Q: What does DFT-r2SCAN give for SnMg3Cs2P4 (space group #72)?
A: The atomic volume is 28.4 Å^3/atom.